Computed values

HSEsol run on MgZnPb6S6Se2 in Imm2 (remark: doubtful: it includes the strain energy of another functional's geometry) finished: mixing energy relative to MgPb3S3Se and ZnPb3S3Se in the Amm2 structure = 0.406 meV per atom